compound & symmetry & system & method & remark & result \\
\hline
single adatom of Ru on Cu(111) with one quarter of its top-layer sites taken by Ir & - & - & transition-state theory on RPBE with r2SCAN+rVV10's prefactor & not checked against measurements; the added element's arrangement is assumed & hopping rate per path in the easiest direction at 25 °C 54 s⁻¹; hopping rate per path in the easiest direction at 100 °C 7200 s⁻¹; hopping rate per path in the easiest direction at 250 °C 1.9e+06 s⁻¹; hopping rate per path in the easiest direction at 400 °C 4.1e+07 s⁻¹ \\
gas-phase dissociation GaH3(OMe2) → GaH2(OMe2) + H & - & - & PBE0-D3(BJ)//ωB97X-D3(BJ) & not checked against measurements & bond dissociation energy (BDE) at 0 K 3.38 eV \\
Co(EtCp)2 adsorbed on Si-terminated CoSi2(111) & - & - & detailed balance with unit sticking on r2SCAN+rVV10//rev-vdW-DF2 & the same calculation in rev-vdW-DF2 missed its lab check on binding energies & lg(k_des/s⁻¹) at T = 200 °C -0.2; lg(k_des/s⁻¹) at T = 300 °C 3.2; lg(k_des/s⁻¹) at T = 400 °C 5.5 \\
extra La atom in amorphous sp²-bonded BN & - & charge +3, Fermi level at mid-gap, mean over cells' lowest sites & DD-PBE0 on r2SCAN geometries & not checked against measurements; the glass is a bond-switching model; the glass settled further in some cells & solution energy relative to a free lanthanum atom -5.43 eV \\
pristine RuAl (110) facet & - & C atom (bonded to H, 2 C and Ru, and to Ru of the surface; one of 2 alike) of intact adsorbed RuCp2, coverage 1.00 per nm² & PBEsol ΔSCF on r2SCAN+rVV10 geometries & its lab check passed, but had no case like this; at best metastable, as a reacted form is lower & Fermi-referenced C 1s XPS binding energy calibrated to a single measured peak 284.96 eV \\
180° DW on (31-40) in wurtzite-type GaN & - & an IDB* with a kink every 3½ cells, whose step moves those kinks & r2SCAN & not checked against measurements & domain wall energy density 358.4 mJ/m²; domain-wall sideways-motion barrier per unit area (entire wall advancing one step) 152.7 mJ/m²; polarization change across the domain wall 267.2 μC/cm² \\
gas-phase release of a singly charged hydrogen cation from S(O)H2⁺ to form S(O)H & - & - & ωB97M-V//ωB97X-D3(BJ) & not checked against measurements & energy of dissociation at 0 K 5.84 eV \\
α-cristobalite SiO2(101) with a surface fluorine density of 4.9 nm⁻² & - & etch step (*O)2SiF2 + CF2(g) → (*O)SiF2-CF2-*O (CF2 inserting into the Si-O back bond; once the site has reacted with 1 HF), 1.63 nm² cell & HSE06-D3(BJ)//r2SCAN+rVV10 with a CCSD(T) cluster correction & r2SCAN+rVV10 missed its lab check on barriers & activation energy E_a with respect to the adsorbed reactant state 0.85 eV; relative TS energy (separated reactants = 0) 0.67 eV; activation energy of the reverse reaction 1.11 eV; effective barrier (largest energy rise from an earlier to a later state along the pathway) 0.85 eV \\
amorphous Si3N4 surface with 4.3 NH2 nm⁻² and 4.3 NH nm⁻² & - & reaction N-H* + Hf(NMe2)4 → N-Hf(NMe2)3* + HNMe2 (Hf(NMe2)4 = tetrakis(dimethylamido)hafnium) at a full inhibitor layer of HCOOH (bound by HCOOH + NH2* → CHO2* + NH3; 4.3 per nm²), less one molecule per cell,, 1.16 nm² cell & ωB97M-V//r2SCAN+rVV10 & not checked against measurements; its edge-sharing tetrahedra may be unusually reactive; one patch of a glass that a learned potential made; other bonds change too; the separated products may be too high; the slab has a lower form & reaction energy between isolated reactants and isolated products -1.98 eV \\
clean (110) surface of tungsten & - & reaction Hf(NEtMe)4 → Hf(NEtMe)3* + NEtMe* (Hf(NEtMe)4 = tetrakis(ethylmethylamido)hafnium) at a full inhibitor layer of acetylacetone (enol) (bound by Hacac → C5H7O2* + ½ H2; 2.7 per nm²), 1.48 nm² cell & rev-vdW-DF2//r2SCAN+rVV10 & not checked against measurements; from a constrained structure, not a true saddle & E_TS − E(separated reactants) 5.64 eV; reaction barrier from the adsorbed state 6.39 eV; ΔE_TS, inhibited minus uninhibited surface, each at its best site 8.35 eV \\
LaIrGe3 & I4mm & r2SCAN structure & PBEsol + Boltzmann transport with a constant mean free path & not checked against measurements & orbital magnetoresistance with the field perpendicular to the current (three-axis average, field × mean free path = 100 T nm) 0.99 %; orbital magnetoresistance with the field perpendicular to the current (three-axis average, field × mean free path = 1000 T nm) 31 %; longitudinal orbital magnetoresistance Δρ/ρ at Bℓ = 100 T nm, averaged over three axes 0.49 %; longitudinal orbital magnetoresistance Δρ/ρ at Bℓ = 1000 T nm, averaged over three axes 13 % \\
amorphous silicon oxycarbide with 9% C and no H (modelled as Si42C10O64) & - & one Xe atom, at one cell's lowest site, centred 3.45 Å from the nearest atom of the undisturbed glass, closest contact Xe to O 3.46 Å & PBE0-D3(BJ) on r2SCAN+rVV10 geometries & not checked against measurements; the glass is a bond-switching model & solution energy E_sol (gas-phase reference, negative = bound) -0.46 eV \\
Ag & Fm-3m & substitutional Fe atom & r2SCAN & a doubtful electronic state; the same calculation in PBEsol missed its lab check & triply degenerate eigenvalue of the elastic dipole tensor (> 0 for dilatation of the crystal) -2.2 eV \\
polar Pca2₁ phase of Hf0.5Zr0.5O2 with 18.8 cat.% In and compensating vacancies on 4.69% of O sites & - & stress-free, one quasi-random Hf13Zr13In6O61 cell, uniform polarization reversal through the tetragonal structure & r2SCAN+rVV10 & not checked against measurements; the polar phase is strongly distorted; a more distorted form of the stress-free polar phase is lower; the tetragonal structure is distorted; the reversed state isn't stable & barrier to reach the tetragonal phase 24.5 meV per formula unit \\
gaseous WOBr3⁺ & - & singlet, cation of: tribromooxotungsten & ωB97X-D3(BJ) & - & zero-point energy E_ZP 0.179 eV; minimum harmonic frequency ω_min 84 cm⁻¹; highest harmonic vibrational frequency 1130 cm⁻¹ \\
Si(100)-(2×1), with one OH and one H on each dimer, and every OH on the same side of the row & - & Mo atom (in MoO2; bonded to 2 O, and to 2 O of the surface) of the adsorbed product of the step O-H* + O-MoO2Cl* → (O)2MoO2* + HCl (earlier: MoO2Cl2 binds at O-H and loses Cl as HCl), coverage 0.85 per nm² & HSE06 ΔSCF on r2SCAN+rVV10 geometries & its lab check passed, but had no case like this; its calibration, in a metal, may not carry over; the product may have lower forms; less sure, as electrons probably drifted into a level that the hole pulls down; functionals disagree widely; less sure for a transition metal in a compound & Mo 3d5/2 core-level binding energy (CLBE, from the surface's pre-adsorption vacuum level, aligned to one measured peak) 236.95 eV \\
C at the Ir(111)/3C-SiC(111) coincidence interface with Si-terminated SiC & - & one solute atom per 0.77 nm², matched at 4:3 surface cells, rotated by 30°, SiC strained by 1.9% and 1.9% & r2SCAN & not checked against measurements; an idealized interface, with no sites tried inside the SiC & segregation energy from interstitial solution in bulk iridium to the energetically most favourable site (negative if bound) -0.90 eV \\
F in an interstitial site at the commensurate Al3Sc(111)/TaN(0001) interface, TaN in the WC-type structure with Ta termination & - & one solute atom per 0.87 nm², matched at 1:4 surface cells, rotated by 0°, TaN strained by -1.6% and -1.6% & PBEsol & the same calculation in r2SCAN missed its lab check; an idealized interface, with no sites tried inside the TaN; the conductor would break within itself first & effect of solute on work of separation, per solute atom, Rice-Wang (positive = cohesion-enhancing, negative = embrittling), TaN-side fracture surface carrying the solute -2.62 eV \\
BaPdGe3 & I4mm & r2SCAN structure & PBEsol + Boltzmann transport with a constant mean free path & the same calculation in r2SCAN missed its lab check; the mean Hall coefficient's sign depends on the scattering that is assumed & low-field ordinary Hall constant at 295 K for a field applied along the a direction (positive if hole-like) -1.14 ×10⁻¹⁰ m³/C; 295 K low-field ordinary Hall coefficient (B along c, electrons negative, holes positive) 2.42 ×10⁻¹⁰ m³/C; ordinary ⟨R_H⟩ (295 K, B → 0, orientation average) 0.044 ×10⁻¹⁰ m³/C \\
CH3CC/MoSi2(10-11) (hexagonal phase, Si termination) & - & - & rev-vdW-DF2 & - & shortest adsorbate-to-substrate C–Si bond distance 1.85 Å; shortest adsorbate-to-substrate C–Mo bond distance 2.28 Å; longest C–C bond in the adsorbed species 1.51 Å; length of the C–H bond in the adsorbed state 1.10 Å \\
baddeleyite (ZrO2) & - & Bi at the Zr position, in its lowest form at each charge & DD-r2SCAN & not checked against measurements & relaxation volume ΔV_rel of the -1 charge state, Fermi energy at the valence band edge 12.0 Å³; defect relaxation volume in charge state -1 at E_F = E_CBM 11.7 Å³; rate of change of the formation energy with equibiaxial tensile strain in (001), charge -1, Fermi level at the top of the valence band -215 meV/%; dE_f/dε (uniaxial stress ∥ [100], tensile ε > 0, q = -1, E_F = E_VBM) -98 meV/% \\
reaction Mo((CH3)3CN)2(N(CH3)2)* → Mo((CH3)3CN)2* + N(CH3)2* on Mo(110) & - & - & harmonic transition-state theory on rev-vdW-DF2 & this method missed its lab check on barriers & base-10 logarithm of the forward reaction rate constant in s⁻¹ at 200 °C 8.4; base-10 logarithm of the forward reaction rate constant in s⁻¹ at 300 °C 9.2; base-10 logarithm of the forward reaction rate constant in s⁻¹ at 400 °C 9.8 \\
amorphous 3:2:1 indium-gallium-zinc oxide & - & In atom (bonded to 4 O; 2.67 Å from the defect) at interstitial H (charge -1; as H on metal; nearest metals Ga at 1.6 Å, In at 2.5 Å, In at 2.7 Å, Ga at 3.2 Å and Ga at 3.3 Å) & r2SCAN & such values missed their lab check, which had only other elements; a learned potential made the glass; usually not the lowest form at this charge; includes a lasting rearrangement of the glass; the sign means little, as η is near 1 & quadrupole coupling constant C_Q of ¹¹⁵In 208 MHz; EFG asymmetry parameter η 0.95 \\
Ga + F dissociation channel of the isolated GaF molecule & - & - & CCSD(T)//ωB97X-D3(BJ) & not checked against measurements & bond dissociation energy (BDE) at 0 K 5.99 eV \\
free pair of neutral cobalt and bismuth atoms & - & lowest electronic state found, classical scattering by the repulsive part of the potential, by centre-of-mass energy & scalar-relativistic PBE0 & not checked against measurements & elastic momentum-transfer cross section Q_m at 100 eV 4.77 Å²; elastic momentum-transfer cross section Q_m at 300 eV 3.05 Å²; elastic momentum-transfer cross section Q_m at 1000 eV 1.70 Å²; elastic momentum-transfer cross section Q_m at 3000 eV 0.939 Å² \\
amorphous 2:1:1 indium-gallium-zinc oxide & - & O atom (bonded to 2 In and 1 Zn; 3.52 Å from the defect) at an O vacancy (charge 0; the missing O was bonded to 3 In and 1 Zn; nearest metals In at 1.8 Å, In at 2.0 Å, Zn at 2.1 Å, In at 2.6 Å and Ga at 3.3 Å) & LAK on r2SCAN geometries & such values missed their lab check; a learned potential made the glass & ¹⁷O quadrupole coupling C_Q (eQV_zz/h) 4.22 MHz \\
fluorine incorporated in place of oxygen in an amorphous Ga-Zn-O network (Ga-to-Zn ratio of 1 to 1) & - & charge +1, as a fluoride ion, with F bonded to Ga at 1.87 Å, Ga at 1.93 Å & r2SCAN & a learned potential made the glass & highest harmonic LVM wavenumber of the defect in a rigid host 462 cm⁻¹; AIM charge q(F) of that atom -0.76 e \\
aqueous conversion of [In(N2H5)(OH)(H2O)4]³⁺ (octahedral, singlet, ligand bound by 1 amine N, protonated at amine N) to [In(N2H4)(H2O)6]³⁺ (pentagonal bipyramidal, singlet, ligand bound by 1 amine N) & - & balanced by liquid water; ligand, in any protonation state: hydrazine & PBE0-D3(BJ)/SMD//B3LYP-D4 with no outer waters & not checked against measurements & ΔG⦵ at 25 °C 19.9 kJ mol⁻¹ \\
amorphous 1:1:2 indium-gallium-zinc oxide & - & O atom (neighbours Zn at 1.95 Å (which has 4 O), Zn at 2.02 Å (5 O), Zn at 2.11 Å (3 O), In at 2.36 Å (6 O); 3.53 Å from the defect) at an O vacancy holding one H (charge 0; as H on metal; the missing O was bonded to 1 Ga and 2 Zn; nearest metals Ga at 1.8 Å, Zn at 2.1 Å, Zn at 2.7 Å, Zn at 2.8 Å and Zn at 3.7 Å) & HSE06 on r2SCAN geometries & a learned potential made the glass; it may ionize in a larger cell; this form is never the stable one in HSE06 & s-like net spin within the atom's PAW radius 0.012 electrons; p-orbital spin population in the atom's PAW sphere 0.049 electrons \\
Al(CH3CH(CH2)CH3)Cl2 adsorbate on Al3Ta(110) with Al termination & - & - & r2SCAN+rVV10//rev-vdW-DF2 & the same calculation in rev-vdW-DF2 missed its lab check on binding energies & adsorption Gibbs free energy ΔG_ads(T, p) at T = 200 °C and p = 10 Pa, harmonic approximation -0.86 eV; adsorption Gibbs free energy ΔG_ads(T, p) at T = 300 °C and p = 10 Pa, harmonic approximation -0.58 eV; adsorption Gibbs free energy ΔG_ads(T, p) at T = 400 °C and p = 10 Pa, harmonic approximation -0.29 eV \\
4H-SiC & P63mc & B on C's site next to a vacancy of C, in its lowest form at each charge & HSE06 & not checked against measurements & CTL (+1/0) referenced to the valence band edge, cell volume changed hydrostatically by -1.5% 1.957 eV; CTL (+1/0) referenced to the valence band edge, cell volume changed hydrostatically by +1.5% 1.997 eV; thermodynamic transition level ε(+1/0) relative to the valence band maximum under -2% biaxial strain in the (001) plane 1.745 eV; thermodynamic transition level ε(+1/0) relative to the valence band maximum under +2% biaxial strain in the (001) plane 1.906 eV; defect level E(+1/0) − E_v in the most stable orientation, uniaxially stressed along [100] to -1% strain 1.841 eV; defect level E(+1/0) − E_v in the most stable orientation, uniaxially stressed along [100] to +1% strain 1.928 eV \\
monoclinic (P21/c) Hf0.5Zr0.5O2 with Yb on 18.8% of the cation sites and compensating vacancies on 4.69% of the O sites & - & stress-free, one quasi-random Hf13Zr13Yb6O61 cell & HSE06 & not checked against measurements; the monoclinic phase is strongly distorted & smallest pseudocubic lattice constant 5.193 Å; intermediate pseudocubic lattice parameter 5.197 Å; length of the longest pseudocubic cell edge 5.336 Å \\